Simulation summary

Compound  Case  Theory  Ionization energy [eV]
RhAsTe  (001) film, about 12 Å thick, with P for the outermost As  WC  4.87